How well do first-principles methods describe alpha-CW2 (P-3m1)?

Lattice constant a
- calculated, PBEsol: 3.032 Å
- calculated, r2SCAN: 3.05 Å
- lab: 3 Å (anti-CdI2 type)
- lab: 2.98 Å (Cd(OH)2 type, electron diffraction)

Density
- calculated, r2SCAN: 16.82 g/cm³
- calculated, r2SCAN+rVV10: 16.93 g/cm³
- calculated, PBEsol: 17.04 g/cm³
- lab: 17.34 g/cm³ (Mo2C type, x-ray)
- lab: 17.2 g/cm³ (Mo2C type, pycnometer)

Lattice constant c
- calculated, PBEsol: 4.649 Å
- calculated, r2SCAN: 4.652 Å
- lab: 4.73 Å (anti-CdI2 type)
- lab: 4.71 Å (Cd(OH)2 type, electron diffraction)
- lab: 4.724 Å (CdI2 type)
- lab: 4.728 Å (α, C6 type, at 33.3 at.% C)